First-principles data

Within r²SCAN+rVV10, the etch step Cl2(g) → Cl (on 2 Au) + Cl (on 3 Au) (Cl2 breaking its Cl-Cl bond) on clean Au(111) surface (1.16 nm² surface cell) (remark: a structure isn't fully relaxed) is found to have a TS Bader partial charge on the reacting Au atom of 0.05 e.